DFT results

r²SCAN-D4//ωB97X-D3(BJ) run on gas-phase oxidative addition of SiHCl3 to Rh(CH2CHCH2)(CO)2 to form RhH(CH2CHCH2)(SiCl3)(CO)2 (remark: the same calculation in ωB97M-V missed its lab check on activation energies) finished: H(TS) − H(separated reactants) at 298 K on the singlet (S = 0) surface = -4.4 kJ mol⁻¹
RPBE ΔSCF on r²SCAN+rVV10 geometries run on clean C54 TiSi2(001) surface, surface Ti atom (bonded to 7 Si, and to O of the adsorbate; 0.1 Å above the adsorbate-free surface's top heavy atom) beside intact adsorbed SiMe3(OMe), adsorbed at a surface density of 0.64 × 10¹⁴ per cm² (remark: its lab check passed, but had no case like this; the thin slab distorts; the surface is metastable, as it has a lower form; its calibration, in a metal, may not carry over; at best metastable, as a reacted form is lower; a bond of the surface opens) finished: Ti 2p3/2 core-level binding energy (CLBE, Fermi-level reference, aligned to one measured peak) = 454.07 eV
PBEsol on HSE06 geometries run on α-Al2O3, Ge–La complex (Ge_Al–La_Al), charge +2, spin 1/2, about C1 symmetry, nucleus: O with 3 Al at 1.87 to 1.94 Å, 1 O at 2.09 Å and 1 La at 2.21 Å, 2.09 Å from the atom with the most spin finished: isotropic part of the ¹⁷O hyperfine tensor = -50.3 MHz, anisotropic ¹⁷O hyperfine coupling constant b (A∥ = a + 2b) = -51.6 MHz, ¹⁷O CQ = -3.90 MHz, integrated spin magnetization in the atom's Voronoi volume = 0.310 electrons
DFT-HSE06 run on zinc-blende ZnS (F-43m), interstitial Si, in the lowest form on its migration path (remark: a rival form or path lies close; not checked against measurements) finished: defect relaxation volume for q = 0 = 28.9 Å³
DFT-r2SCAN run on Pd2Si (P-62m, #189), interstitial Ir (Ir_i) diffusion (remark: not checked against measurements; the whole cell distorts, so it may depend on the cell's size) finished: barrier to migration parallel to the (001) plane = 2.38 eV, migration barrier in all three dimensions = 3.06 eV, formation energy of the highest transition state for Ir migration, referenced to bulk Ir = 2.83 eV, interstitial migration energy Em along a path that never takes a substitutional site = 2.96 eV
dielectric-dependent r²SCAN hybrid on r²SCAN geometries run on AlSb (F-43m), Sb on Al's site at the Sb core of the 30° Shockley partial, Burgers vector 1/6⟨112⟩, line along ⟨110⟩, glide plane (111), core structure: glide set, with its core atoms paired along the line, one defect per 17.5 Å of line (remark: the same calculation in r2SCAN missed its lab check in Si; includes the potential of a charged line, which depends on the cell) finished: binding energy to the dislocation (positive = attractive) for a mid-gap Fermi level, charge state -2 at the core and +1 in the bulk = 0.95 eV
DFT-r2SCAN run on zinc blende GaAs (F-43m, #216), B–O complex (B_Ga–O_As), charge +1, Cs symmetry, local vibrational mode: the highest of 4, mainly a stretch of O-B (remark: the structure may be metastable in r2SCAN) finished: mode frequency (harmonic) = 1291 cm⁻¹, harmonic wavenumber for a supercell of 64 lattice sites with single-k-point sampling = 1301 cm⁻¹, ¹⁸O-labelled mode wavenumber in the harmonic approximation (label replacing the ¹⁶O of the defect) = 1263 cm⁻¹, harmonic vibrational frequency with the defect's ¹¹B replaced by ¹⁰B = 1330 cm⁻¹
LAK on r²SCAN geometries run on AlP (F-43m) with O on 6.25% of the P sites (1.5×10²¹ cm⁻³), periodic array of neutral dopants, at the undoped r2SCAN lattice, site symmetry 3m, no spin-orbit coupling (remark: not checked against measurements) finished: doping-induced shift of the lowest majority-spin CBM sublevel = -1.199 eV, spectral weight of the lowest majority-spin level of the split conduction band minimum = 9 %, change in energy on doping of the second-lowest component of the split majority-spin conduction band edge = 0.020 eV, majority-spin spectral weight of the second-lowest split conduction-band-edge level = 64 %, ΔE on doping of the third-lowest level into which the CB edge splits, majority spin = 0.364 eV, majority-spin spectral weight of the third-lowest split conduction-band-edge level = 17 %
DFT-r2SCAN run on amorphous In-Zn oxide (In:Zn = 2:1), O atom (bonded to 3 In and 1 Zn at 2.08 to 2.15 Å), defect-free, quenched sample 4 (remark: such values missed their lab check; a learned potential made the glass) finished: ¹⁷O C_Q = 2.61 MHz, ηQ = 0.89
rev-vdW-DF2 run on reaction Zr(CH3CH(CH2)CH3)I3* + H* → ZrI3* + CH3CH(CH3)CH3* on Al-terminated D023-ZrAl3(110) (remark: this method puts whole depositions too far uphill) finished: reaction energy with each species adsorbed separately = -0.02 eV
r²SCAN+rVV10//rev-vdW-DF2 run on elementary step SiH(CH3)3* → Si(CH3)3* + H* on F-covered Ru(0001) with 11.8 preadsorbed F atoms per nm², surface cell area 1.02 nm² (remark: the same calculation in rev-vdW-DF2 missed its lab check on clean surfaces' barriers; the barrier may be too high, as the path starts above the reactants' lowest state; any barrier to entering the layer is left out) finished: transition-state energy relative to the gas-phase reactant = -0.10 eV
DFT-HSE06 run on InAl3P4 (P-43m), Pb on Al's site, an ordered alloy, with the pure elements as reservoirs (remark: not checked against measurements) finished: formation energy ΔEf with the Fermi level at the center of the bandgap = 2.34 eV, ground-state defect charge for EF − EV = Eg/2 = 1 e, formation energy in the +1 charge state with the Fermi level at the valence band maximum = 1.14 eV, formation energy in the 0 charge state with the Fermi level at the valence band maximum = 2.84 eV, formation energy in the -1 charge state with the Fermi level at the valence band maximum = 4.96 eV
DFT-r2SCAN run on InAs (F-43m), in shear on (111) along [-1-12], other stresses relaxed finished: min. In-As distance at max. stress (neighbors defined at zero strain) = 2.6 Å, largest separation of initially neighbouring indium and arsenic atoms at the highest stress reached = 2.79 Å
r²SCAN+rVV10 run on clean Mo(110), band of the antisymmetric deformation of CH3 bonded to C (2 modes per cell) at the reacting site after the step Pt(MeCp)Me3 → Pt(MeCp)Me2* + Me*, cell area 1.1 nm² (remark: such values missed their lab check in r2SCAN+rVV10; other bonds also changed, which the equation doesn't show; the product may have lower forms) finished: harmonic band position averaged over modes with intensities as weights = 1461 cm⁻¹, harmonic frequency with H replaced by D = 1050 cm⁻¹
HISS run on rhombohedral AlLaO3, O-site N, μ_tot(q = +3) = 0 μB, μ_tot(q = +2) = 1 μB, q = +2 in a metastable atomic configuration (remark: it has rearranged away from the named sites; one charge is never the lowest (negative U); from an extrapolated curve; such barriers missed their lab check, and real ones can be far lower) finished: classical electron capture barrier at charge +3 from the configuration coordinate diagram = 0.02 eV, Marcus electron-capture barrier, q = +3 = 0.02 eV, hole capture barrier from Marcus theory (initial charge state +2) = 2.32 eV
HSE06 on r²SCAN geometries run on amorphous In-Zn-O with In:Zn = 1:2, H atom (of a hydroxyl; nearest O at 0.976 and 1.99 Å; its O has Zn at 2.07 Å (which has 4 O), Zn at 2.09 Å (4 O), Zn at 2.20 Å (4 O)) at interstitial H (charge -1; as a hydroxyl; nearest metals Zn at 2.5 Å, Zn at 2.6 Å, Zn at 2.6 Å, In at 2.7 Å and In at 2.7 Å) (remark: such values missed their lab check, which had only other elements; a learned potential made the glass; it may ionize in a larger cell; metals trap two of the electrons, and in HSE06 such forms are almost never as stable as charge +1; includes a lasting rearrangement of the glass) finished: nuclear quadrupole coupling constant C_Q of ²H = 0.268 MHz, ηQ = 0.01